- Ba2RhTaO6 (Fm-3m, No. 225): DFT (r2SCAN) average Bader volume of Ba 20.7 Å³, average Bader volume of Rh 11.6 Å³, average Bader volume of Ta 8.9 Å³, average Bader volume of O 11.8 Å³
- Li2PaNpO6 (R-3): DFT (r2SCAN) net magnetic moment μ 0.20 Bohr magnetons per atom
- CsMgAuS2 (Cmme, No. 67): r2SCAN+rVV10 electron band mass 0.44 m_0
- SrRhPtSn2 (P4/nmm, No. 129): DFT (r2SCAN) Sn 5p orbital occupancy per atom 2.9, barycentre of the filled part of the Sn 5p band referenced to the Fermi energy -3.21 eV